With r²SCAN, we obtain for the point defect Sn_Sb in CuBaSb (P63/mmc) (1 in 8) (remark: doubtful) a total spin magnetic moment of the cell of 0.333 Bohr magnetons and a highest spin moment of any atom of 0.037 Bohr magnetons.